Relaxed structures from a DFT study of Mo((CH3)3CN)2(N(CH3)2)2 adsorbed on Mo(110) precovered with 14.3 Al per nm²

They can include metastable forms and reference structures, such as a clean host or a free molecule. Learned potentials proposed many of the starting structures, and made any amorphous part.

A slab (Al25C12H30Mo101N4), relaxed in rev-vdW-DF2 with the first 50 atoms held:
172
Lattice="13.6343 0 0 -4.5448 12.8545 0 0 0 30" pbc="T T F"
Mo 0 0 6
Mo 2.727 0 6
Mo 5.454 0 6
Mo 8.181 0 6
Mo 10.907 0 6
Mo -0.909 2.571 6
Mo 1.818 2.571 6
Mo 4.545 2.571 6
Mo 7.272 2.571 6
Mo 9.998 2.571 6
Mo -1.818 5.142 6
Mo 0.909 5.142 6
Mo 3.636 5.142 6
Mo 6.363 5.142 6
Mo 9.089 5.142 6
Mo -2.727 7.713 6
Mo 0 7.713 6
Mo 2.727 7.713 6
Mo 5.454 7.713 6
Mo 8.181 7.713 6
Mo -3.636 10.284 6
Mo -0.909 10.284 6
Mo 1.818 10.284 6
Mo 4.545 10.284 6
Mo 7.272 10.284 6
Mo 0.909 1.286 8.226
Mo 3.636 1.286 8.226
Mo 6.363 1.286 8.226
Mo 9.089 1.286 8.226
Mo 11.816 1.286 8.226
Mo 0 3.856 8.226
Mo 2.727 3.856 8.226
Mo 5.454 3.856 8.226
Mo 8.181 3.856 8.226
Mo 10.907 3.856 8.226
Mo -0.909 6.427 8.226
Mo 1.818 6.427 8.226
Mo 4.545 6.427 8.226
Mo 7.272 6.427 8.226
Mo 9.999 6.427 8.226
Mo -1.818 8.998 8.226
Mo 0.909 8.998 8.226
Mo 3.636 8.998 8.226
Mo 6.363 8.998 8.226
Mo 9.089 8.998 8.226
Mo -2.727 11.569 8.226
Mo 0 11.569 8.226
Mo 2.727 11.569 8.226
Mo 5.454 11.569 8.226
Mo 8.181 11.569 8.226
Mo 5.431 0.012 10.444
Mo 8.176 0.005 10.422
Mo 4.534 2.58 10.439
Mo 7.271 2.578 10.426
Mo 0.91 5.137 10.441
Mo 9.098 5.136 10.447
Mo 3.632 5.154 10.43
Mo 6.366 5.151 10.428
Mo -0.01 7.717 10.421
Mo 2.721 7.722 10.421
Mo 5.447 7.714 10.422
Mo 8.176 7.705 10.43
Mo 10.9 7.708 10.429
Mo 1.796 10.3 10.428
Mo 4.533 10.286 10.419
Mo 7.266 10.288 10.437
Mo 6.378 12.853 10.45
Mo 2.704 0.014 10.504
Mo -0.888 2.553 10.496
Mo 1.815 2.564 10.491
Mo 10.017 2.562 10.453
Mo -1.806 5.128 10.451
Mo -0.936 10.311 10.452
Mo 9.985 10.298 10.456
Mo -4.536 12.849 10.517
Mo 6.375 1.326 12.599
Mo 9.08 1.263 12.617
Mo 8.182 3.85 12.647
Mo 10.907 3.841 12.643
Mo 2.735 3.88 12.65
Mo 5.462 3.897 12.604
Mo 4.533 6.434 12.635
Mo -0.89 6.454 12.616
Mo 1.82 6.472 12.605
Mo -1.853 8.976 12.6
Mo 0.888 9.014 12.607
Mo 3.611 9.012 12.63
Mo 6.329 8.988 12.608
Mo 9.051 8.962 12.599
Mo 2.713 11.585 12.612
Mo 5.418 11.554 12.602
Mo 3.648 1.324 12.726
Mo 0.029 3.847 12.729
Mo 7.277 6.428 12.652
Mo 10.017 6.414 12.667
Mo 8.159 11.541 12.698
Mo -0.016 11.592 12.673
Mo 11.847 1.272 12.761
Mo -2.734 11.548 12.823
Mo 0.918 1.234 12.858
Al -1.488 4.971 14.742
Al -0.648 10.034 14.739
Al 10.316 2.258 14.795
Al 5.037 2.44 14.817
Al 1.32 5.058 14.796
Al -3.371 9.81 14.817
Al 7.554 9.877 14.823
Al 4.867 9.98 14.846
Al 2.103 10.057 14.833
Al 6.566 12.482 14.807
Al 1.301 12.668 14.752
Al 7.674 2.251 14.885
Al 6.75 4.825 14.866
Al 9.46 4.818 14.894
Al 4.045 4.931 14.878
Al 5.889 7.434 14.866
Al 8.642 7.408 14.895
Al -2.247 7.471 14.913
Al 3.138 7.478 14.874
Al 0.436 7.563 14.868
Al 3.95 12.533 14.867
Al -0.448 2.408 15.028
Al 2.31 2.554 14.967
Al -1.492 12.788 14.983
Al 9.254 12.311 15.132
N -1.355 12.787 16.944
N -0.59 2.617 16.983
N -4.331 12.533 17.045
Mo 1.34 1.331 17.083
H -2.279 10.896 17.13
H 11.548 1.147 17.196
H 4.499 1.594 17.237
H 0.537 4.417 17.168
H 9.121 9.771 17.326
H 6.847 11.128 17.294
H 0.755 12.838 17.309
H -1.238 4.623 17.351
H -0.518 10.893 17.434
H 10.997 2.81 17.527
C 4.376 0.55 17.556
C 11.841 2.101 17.642
C -0.378 3.952 17.559
C -1.457 11.467 17.572
C 7.202 11.638 18.203
C 8.742 11.752 18.211
H 3.299 4.632 18.25
C 9.24 10.29 18.289
H 6.69 12.599 18.288
N 2.024 2.314 18.383
H 4.264 0.534 18.65
H -3.351 10.206 18.608
H 12.015 1.96 18.724
H -0.28 3.87 18.653
H -1.63 11.565 18.66
H 1.685 5.054 18.875
H 8.632 9.744 19.025
C 2.635 4.567 19.126
H 6.887 11.024 19.06
H 4.591 2.695 19.346
C 2.441 3.094 19.537
C 9.16 12.448 19.519
H 13.3 0.613 19.578
H -3.379 12.513 19.597
H 3.096 5.128 19.954
C 3.789 2.583 20.087
H 3.717 1.528 20.389
H 0.41 3.309 20.354
H 8.785 11.878 20.383
C 1.404 2.968 20.67
H 1.322 1.922 20.998
H 4.057 3.174 20.975
H 1.717 3.579 21.53

A slab (Al25C12H30Mo101N4), relaxed in rev-vdW-DF2 with the first 50 atoms held:
172
Lattice="13.6343 0 0 -4.5448 12.8545 0 0 0 30" pbc="T T F"
Mo 0 0 6
Mo 2.727 0 6
Mo 5.454 0 6
Mo 8.181 0 6
Mo 10.907 0 6
Mo -0.909 2.571 6
Mo 1.818 2.571 6
Mo 4.545 2.571 6
Mo 7.272 2.571 6
Mo 9.998 2.571 6
Mo -1.818 5.142 6
Mo 0.909 5.142 6
Mo 3.636 5.142 6
Mo 6.363 5.142 6
Mo 9.089 5.142 6
Mo -2.727 7.713 6
Mo 0 7.713 6
Mo 2.727 7.713 6
Mo 5.454 7.713 6
Mo 8.181 7.713 6
Mo -3.636 10.284 6
Mo -0.909 10.284 6
Mo 1.818 10.284 6
Mo 4.545 10.284 6
Mo 7.272 10.284 6
Mo 0.909 1.286 8.226
Mo 3.636 1.286 8.226
Mo 6.363 1.286 8.226
Mo 9.089 1.286 8.226
Mo 11.816 1.286 8.226
Mo 0 3.856 8.226
Mo 2.727 3.856 8.226
Mo 5.454 3.856 8.226
Mo 8.181 3.856 8.226
Mo 10.907 3.856 8.226
Mo -0.909 6.427 8.226
Mo 1.818 6.427 8.226
Mo 4.545 6.427 8.226
Mo 7.272 6.427 8.226
Mo 9.999 6.427 8.226
Mo -1.818 8.998 8.226
Mo 0.909 8.998 8.226
Mo 3.636 8.998 8.226
Mo 6.363 8.998 8.226
Mo 9.089 8.998 8.226
Mo -2.727 11.569 8.226
Mo 0 11.569 8.226
Mo 2.727 11.569 8.226
Mo 5.454 11.569 8.226
Mo 8.181 11.569 8.226
Mo 0.001 0.009 10.44
Mo 8.161 0.016 10.443
Mo 10.901 0.01 10.433
Mo -0.904 2.561 10.441
Mo 7.255 2.579 10.448
Mo 10 2.573 10.439
Mo -1.82 5.144 10.435
Mo 6.356 5.157 10.428
Mo 9.096 5.154 10.426
Mo 0.005 7.706 10.447
Mo 5.437 7.719 10.437
Mo 8.179 7.72 10.433
Mo 10.905 7.708 10.435
Mo -0.91 10.284 10.441
Mo 1.802 10.29 10.447
Mo 4.524 10.297 10.425
Mo 7.261 10.29 10.424
Mo 9.985 10.273 10.415
Mo 2.733 0.004 10.46
Mo 5.438 0.01 10.479
Mo 1.834 2.563 10.486
Mo 4.544 2.568 10.5
Mo 0.929 5.133 10.456
Mo 3.63 5.136 10.473
Mo 2.725 7.708 10.454
Mo 9.108 1.318 12.631
Mo 10.905 3.844 12.65
Mo -0.016 3.865 12.595
Mo 8.194 3.887 12.598
Mo -0.905 6.429 12.644
Mo 7.277 6.478 12.59
Mo -1.827 8.991 12.628
Mo 3.616 9.023 12.628
Mo 6.343 9.022 12.626
Mo -2.782 11.537 12.565
Mo 2.693 11.575 12.643
Mo 5.428 11.587 12.615
Mo 8.139 11.556 12.62
Mo 0.935 1.285 12.694
Mo 11.828 1.273 12.664
Mo 5.454 3.911 12.651
Mo 1.838 6.414 12.687
Mo 10.002 6.422 12.658
Mo 4.541 6.454 12.692
Mo 0.9 8.973 12.663
Mo 9.079 8.987 12.655
Mo -0.011 11.527 12.7
Mo 3.657 1.24 12.772
Mo 6.387 1.279 12.754
Mo 2.752 3.816 12.798
Al 6.802 4.982 14.715
Al -0.484 2.387 14.802
Al 5.072 2.516 14.808
Al 1.195 4.729 14.822
Al -1.458 4.908 14.842
Al -3.247 10.036 14.843
Al 4.88 10.086 14.836
Al -1.676 12.335 14.779
Al -4.312 12.545 14.777
Al 3.911 12.649 14.756
Al 10.459 2.225 14.937
Al 7.793 2.456 14.858
Al 9.482 4.776 14.89
Al 0.433 7.332 14.926
Al 8.583 7.349 14.906
Al -2.302 7.486 14.863
Al 3.149 7.618 14.868
Al 5.886 7.554 14.861
Al -0.539 9.848 14.916
Al 7.65 9.946 14.883
Al 2.14 10.133 14.867
Al 6.626 12.471 14.893
Al 3.994 4.961 15.005
Al 1.037 12.703 14.973
Al 2.243 2.102 15.198
N 5.344 0.365 16.981
N 4.172 4.586 17.021
H 0.103 0.462 17.212
H 7.322 1.154 17.202
H 6.298 4.767 17.21
N 2.487 2.009 17.324
H 5.396 6.311 17.34
Mo 4.304 2.366 17.388
H -0.049 3.042 17.422
H 2.079 4.781 17.378
H -1.019 12.154 17.352
H 2.645 12.238 17.441
C 6.689 0.354 17.614
C 5.377 5.234 17.592
H 3.034 6.242 17.739
H 0.464 11.215 17.652
C 0.006 12.218 17.744
C 3.029 5.137 17.796
H -3.089 12.436 17.971
C 0.741 0.405 18.105
C 1.445 1.743 18.374
C 0.39 2.861 18.414
H 6.593 0.507 18.696
H 5.37 5.134 18.685
H 0.811 3.803 18.787
H -0.028 12.493 18.812
H 3.099 4.834 18.855
H 0.086 0.163 18.957
N 4.996 2.542 19.013
H -0.423 2.558 19.091
H 7.74 2.324 19.331
H 7.303 4.046 19.326
H 2.812 0.83 19.82
C 2.09 1.656 19.764
C 7.244 3.116 19.907
H 2.609 2.588 20.018
C 5.783 2.748 20.221
H 1.299 1.478 20.508
H 6.215 0.614 20.567
H 5.163 4.84 20.551
H 7.805 3.262 20.843
C 5.731 1.46 21.072
C 5.132 3.869 21.062
H 4.691 1.185 21.294
H 4.085 3.629 21.29
H 6.257 1.631 22.023
H 5.678 3.971 22.011

A slab (Al25C12H30Mo101N4), relaxed in rev-vdW-DF2 with the first 50 atoms held:
172
Lattice="13.6343 0 0 -4.5448 12.8545 0 0 0 30" pbc="T T F"
Mo 0 0 6
Mo 2.727 0 6
Mo 5.454 0 6
Mo 8.181 0 6
Mo 10.907 0 6
Mo -0.909 2.571 6
Mo 1.818 2.571 6
Mo 4.545 2.571 6
Mo 7.272 2.571 6
Mo 9.998 2.571 6
Mo -1.818 5.142 6
Mo 0.909 5.142 6
Mo 3.636 5.142 6
Mo 6.363 5.142 6
Mo 9.089 5.142 6
Mo -2.727 7.713 6
Mo 0 7.713 6
Mo 2.727 7.713 6
Mo 5.454 7.713 6
Mo 8.181 7.713 6
Mo -3.636 10.284 6
Mo -0.909 10.284 6
Mo 1.818 10.284 6
Mo 4.545 10.284 6
Mo 7.272 10.284 6
Mo 0.909 1.286 8.226
Mo 3.636 1.286 8.226
Mo 6.363 1.286 8.226
Mo 9.089 1.286 8.226
Mo 11.816 1.286 8.226
Mo 0 3.856 8.226
Mo 2.727 3.856 8.226
Mo 5.454 3.856 8.226
Mo 8.181 3.856 8.226
Mo 10.907 3.856 8.226
Mo -0.909 6.427 8.226
Mo 1.818 6.427 8.226
Mo 4.545 6.427 8.226
Mo 7.272 6.427 8.226
Mo 9.999 6.427 8.226
Mo -1.818 8.998 8.226
Mo 0.909 8.998 8.226
Mo 3.636 8.998 8.226
Mo 6.363 8.998 8.226
Mo 9.089 8.998 8.226
Mo -2.727 11.569 8.226
Mo 0 11.569 8.226
Mo 2.727 11.569 8.226
Mo 5.454 11.569 8.226
Mo 8.181 11.569 8.226
Mo 2.723 0.007 10.433
Mo 13.622 0.006 10.441
Mo -0.908 2.583 10.431
Mo 1.821 2.577 10.436
Mo 9.996 2.566 10.444
Mo -1.821 5.149 10.429
Mo 0.906 5.144 10.436
Mo 3.63 5.135 10.435
Mo 6.354 5.143 10.434
Mo 9.084 5.145 10.428
Mo -0.008 7.713 10.428
Mo 2.716 7.709 10.431
Mo 5.444 7.723 10.442
Mo 8.164 7.731 10.447
Mo 10.89 7.726 10.435
Mo -0.913 10.286 10.428
Mo 1.823 10.287 10.447
Mo 9.978 10.292 10.446
Mo 10.906 0.003 10.473
Mo 4.55 2.567 10.452
Mo 7.28 2.559 10.455
Mo 4.543 10.284 10.48
Mo 7.255 10.294 10.481
Mo 0.924 12.848 10.454
Mo 3.643 12.849 10.481
Mo 0.914 1.303 12.63
Mo 11.826 1.319 12.627
Mo -0.002 3.868 12.64
Mo 8.195 3.882 12.618
Mo 10.907 3.886 12.63
Mo -0.924 6.437 12.639
Mo 1.801 6.424 12.635
Mo 4.521 6.411 12.623
Mo 7.241 6.421 12.606
Mo 9.984 6.436 12.623
Mo -1.829 9.008 12.629
Mo 0.881 8.988 12.627
Mo 3.611 8.972 12.637
Mo -0.021 11.547 12.613
Mo -2.733 11.596 12.61
Mo 3.639 1.274 12.663
Mo 6.366 1.281 12.652
Mo 9.108 1.271 12.742
Mo 2.731 3.854 12.66
Mo 5.467 3.856 12.669
Mo 9.072 9.016 12.669
Mo 5.465 11.56 12.722
Mo 8.174 11.579 12.729
Mo 6.356 9.002 12.752
Mo 2.752 11.551 12.758
Al 7.636 2.405 14.78
Al 5.741 7.348 14.836
Al 8.498 7.429 14.766
Al -2.394 7.465 14.847
Al -3.25 10.069 14.789
Al 1.188 12.552 14.779
Al -0.508 2.335 14.861
Al 2.208 2.257 14.882
Al 4.934 2.279 14.898
Al 10.422 2.433 14.854
Al -1.402 4.893 14.876
Al 1.336 4.852 14.886
Al 4.078 4.87 14.89
Al 6.815 4.924 14.895
Al 9.515 4.935 14.88
Al 0.361 7.413 14.868
Al 3.067 7.388 14.867
Al 2.097 9.904 14.857
Al 4.769 9.925 14.912
Al -0.562 9.972 14.875
Al -1.461 12.52 14.884
Al -4.111 12.671 14.859
Al 6.786 12.78 14.884
Al 7.571 10.104 14.998
Al 4.057 12.573 15.063
N 7.464 10.115 17.026
N 3.909 12.64 17.073
H 6.299 8.335 17.226
H 9.324 1.719 17.303
H 8.073 8.087 17.322
H 2.64 10.938 17.346
H 8.987 11.583 17.314
H 1.791 12.519 17.336
H 7.542 1.671 17.482
H 9.537 9.887 17.488
Mo 5.763 11.499 17.543
C 7.24 8.765 17.594
C 8.486 1.131 17.693
C 8.705 10.591 17.686
C 2.711 11.989 17.654
H 0.01 1.078 18.011
H 11.516 2.584 17.986
N 6.691 12.801 18.295
H 3.508 8.28 18.501
H 7.2 8.828 18.691
H 2.769 12.044 18.749
H 8.589 1.032 18.787
N 5.05 10.425 18.753
H 8.548 10.644 18.777
C 11.363 2.277 19.032
H 5.099 7.652 18.996
C -0.245 0.829 19.052
C 11.861 0.834 19.257
H 10.301 2.384 19.285
C 4.215 8.204 19.341
H -4.35 12.71 19.304
H 0.207 1.588 19.708
H 11.938 2.958 19.677
H 2.477 10.207 19.812
C 4.587 9.608 19.858
H 3.741 7.622 20.146
H 6.61 9.101 20.547
C 3.336 10.246 20.494
C 11.519 0.373 20.682
H 10.428 0.348 20.828
H 3.529 11.291 20.777
C 5.677 9.522 20.943
H 7.372 12.219 20.864
H 11.956 1.06 21.422
H 3.075 9.684 21.403
H 5.891 10.519 21.352
H 5.332 8.874 21.763

A slab (Al25C12H30Mo101N4), relaxed in rev-vdW-DF2 with the first 50 atoms held:
172
Lattice="13.6343 0 0 -4.5448 12.8545 0 0 0 30" pbc="T T F"
Mo 0 0 6
Mo 2.727 0 6
Mo 5.454 0 6
Mo 8.181 0 6
Mo 10.907 0 6
Mo -0.909 2.571 6
Mo 1.818 2.571 6
Mo 4.545 2.571 6
Mo 7.272 2.571 6
Mo 9.998 2.571 6
Mo -1.818 5.142 6
Mo 0.909 5.142 6
Mo 3.636 5.142 6
Mo 6.363 5.142 6
Mo 9.089 5.142 6
Mo -2.727 7.713 6
Mo 0 7.713 6
Mo 2.727 7.713 6
Mo 5.454 7.713 6
Mo 8.181 7.713 6
Mo -3.636 10.284 6
Mo -0.909 10.284 6
Mo 1.818 10.284 6
Mo 4.545 10.284 6
Mo 7.272 10.284 6
Mo 0.909 1.286 8.226
Mo 3.636 1.286 8.226
Mo 6.363 1.286 8.226
Mo 9.089 1.286 8.226
Mo 11.816 1.286 8.226
Mo 0 3.856 8.226
Mo 2.727 3.856 8.226
Mo 5.454 3.856 8.226
Mo 8.181 3.856 8.226
Mo 10.907 3.856 8.226
Mo -0.909 6.427 8.226
Mo 1.818 6.427 8.226
Mo 4.545 6.427 8.226
Mo 7.272 6.427 8.226
Mo 9.999 6.427 8.226
Mo -1.818 8.998 8.226
Mo 0.909 8.998 8.226
Mo 3.636 8.998 8.226
Mo 6.363 8.998 8.226
Mo 9.089 8.998 8.226
Mo -2.727 11.569 8.226
Mo 0 11.569 8.226
Mo 2.727 11.569 8.226
Mo 5.454 11.569 8.226
Mo 8.181 11.569 8.226
Mo 2.722 0.004 10.428
Mo 5.457 0.004 10.444
Mo 13.612 0.009 10.447
Mo 1.814 2.579 10.434
Mo 12.712 2.577 10.443
Mo 0.913 5.149 10.435
Mo 9.088 5.136 10.447
Mo -1.817 5.153 10.431
Mo -2.73 7.721 10.427
Mo -0.003 7.715 10.436
Mo 2.722 7.707 10.436
Mo 5.446 7.714 10.434
Mo 8.176 7.715 10.428
Mo -0.917 10.284 10.429
Mo 1.807 10.279 10.431
Mo 4.536 10.293 10.441
Mo 7.257 10.3 10.446
Mo 9.981 10.296 10.435
Mo 8.177 0 10.473
Mo 10.892 0.011 10.481
Mo 4.558 2.566 10.454
Mo 7.279 2.566 10.481
Mo 9.997 2.572 10.48
Mo 3.641 5.138 10.452
Mo 6.374 5.129 10.455
Mo 0.904 1.316 12.608
Mo 3.617 1.264 12.619
Mo 0.007 3.881 12.626
Mo 10.924 3.888 12.636
Mo -0.911 6.442 12.636
Mo 7.286 6.453 12.615
Mo 9.999 6.46 12.625
Mo -1.832 9.009 12.639
Mo 0.896 8.996 12.638
Mo 3.62 8.987 12.628
Mo 6.335 8.994 12.61
Mo 9.076 9.006 12.627
Mo 2.698 11.549 12.625
Mo -2.74 11.58 12.625
Mo -0.027 11.56 12.631
Mo 6.382 1.273 12.738
Mo 9.101 1.276 12.722
Mo 11.81 1.292 12.75
Mo 2.731 3.845 12.667
Mo 5.457 3.853 12.651
Mo 1.822 6.425 12.66
Mo 4.557 6.428 12.664
Mo 5.444 11.571 12.731
Mo 8.159 11.582 12.668
Mo 8.205 3.836 12.761
Al 4.825 2.28 14.784
Al -0.472 2.414 14.844
Al 6.735 4.973 14.777
Al 9.539 5.012 14.847
Al -3.293 10.049 14.848
Al 7.601 9.996 14.783
Al -4.169 12.647 14.772
Al 2.175 2.221 14.892
Al 10.41 2.482 14.914
Al 1.311 4.819 14.889
Al -1.4 4.924 14.869
Al 4.037 4.867 14.899
Al 0.419 7.411 14.886
Al 3.157 7.45 14.882
Al -2.321 7.468 14.87
Al 5.893 7.486 14.889
Al 8.594 7.497 14.876
Al 4.858 9.928 14.856
Al -0.537 9.976 14.874
Al 2.171 9.983 14.856
Al -1.479 12.526 14.879
Al 1.182 12.504 14.855
Al 3.848 12.473 14.881
Al 6.636 12.642 14.998
Al 7.676 2.254 15.067
N 6.582 12.722 17.026
N 7.577 2.387 17.078
H 13.242 0.007 17.312
H 6.026 0.946 17.329
H 12.382 1.582 17.307
H 8.768 4.149 17.272
H 6.997 4.426 17.345
H 5.722 10.785 17.286
Mo 9.255 0.992 17.545
H 5.505 2.649 17.518
H 7.502 10.847 17.473
C 12.315 0.531 17.619
C 7.816 3.738 17.633
C 6.321 1.928 17.717
C 6.555 11.385 17.67
H 1.415 11.336 17.89
H 3.578 9.879 17.973
N 3.778 12.529 18.262
H 11.567 4.142 18.619
H 12.245 0.482 18.713
H 7.842 3.686 18.731
H 6.462 1.857 18.81
N 9.97 2.027 18.788
H 6.443 11.501 18.762
C 1.62 11.595 18.94
C 3.688 10.205 19.019
H 9.976 4.793 19.078
C 3.138 11.634 19.208
H 1.143 12.556 19.171
H 4.745 10.136 19.305
C 10.838 4.218 19.439
H 1.162 10.824 19.579
H 3.115 9.515 19.655
H 12.522 2.176 19.921
C 10.423 2.813 19.919
H 11.299 4.777 20.268
C 11.642 2.133 20.575
H 8.395 3.354 20.57
C 3.408 12.117 20.641
H 7.523 0.262 20.796
H 11.422 1.084 20.819
H 4.491 12.168 20.834
C 9.308 2.903 20.979
H 9.061 1.904 21.362
H 2.955 11.425 21.368
H 11.886 2.663 21.508
H 9.649 3.526 21.82
